Computed values

- Tl4PbTe3 [I4/mcm]: r2SCAN+rVV10 density ρ 9.04 g/cc, energy relative to competing phases -27 meV/atom, cohesive energy (E_coh) 2.90 eV atom⁻¹; vs expt.: density 9.07 g/cm³ (tetragonal, experimental density)
- Ba4Nb2O9 [Imm2]: r2SCAN density ρ 5.62 g/cc, cohesive energy (E_coh) 6.23 eV atom⁻¹
- TlCr5Te8 [C2/m]: r2SCAN+rVV10 magnetic moment 1.07 μ_B/atom
- tantalum oxytrifluoride [P21]: r2SCAN+rVV10 density ρ 6.52 g/cc, energy relative to competing phases 51 meV/atom, cohesive energy (E_coh) 6.16 eV atom⁻¹
- Ta2NiSi2 [C2/m]: r2SCAN atomic volume 14.0 Å³/atom
- B4Se3S3I2 [P63/m], no spin: r2SCAN+rVV10 calculated band gap 1.76 eV
- potassium hexafluoronickelate(IV) [Fm-3m]: r2SCAN atomic volume 14.4 Å³/atom
- Be4GaNTe4 [I-4]: r2SCAN density ρ 5.27 g/cc, energy relative to competing phases 151 meV/atom, cohesive energy (E_coh) 3.68 eV atom⁻¹
- Ba2La2Rh7 [P-3m1]: r2SCAN shear modulus μ 19 GPa, modulus of elasticity 51 GPa
- Pb3Bi2Te6 [R-3m]: rev-vdW-DF2 atomic volume 34.5 Å³/atom
- Na2HgSnS4 [Pc]: r2SCAN atomic volume 27.3 Å³/atom
- WCl3 [R-3]: r2SCAN+U magnetic moment 0.00 μ_B/atom
- Lu2Th3C [R-3m]: r2SCAN bulk modulus 62 GPa
- K3SiCl6 [C2/m]: r2SCAN+rVV10 density ρ 1.90 g/cc, energy relative to competing phases 51 meV/atom, cohesive energy (E_coh) 3.43 eV atom⁻¹
- LiHoF4 [I41/a]: HSE06 density ρ 5.81 g/cc, energy relative to competing phases -34 meV/atom; vs expt.: density 5.72 g/cm³ (scheelite)
- CaCrRhO4 [P21/m]: r2SCAN+U maximum local moment m_max 2.46 Bohr magnetons, net magnetization 0.00 T, energetic preference for ferromagnetism over the lowest-lying alternative ordering -24 meV per magnetic atom